First-principles data

Heusler FeCo2In in Fm-3m, #225 | revPBE | mean Fermi velocity: 4.351 10⁵ m/s | largest spin moment on one atom: 2.915 μB
Sr3Os2MnO9 in Cmcm, #63 | PBE+U | largest spin moment on one atom: 4.490 μB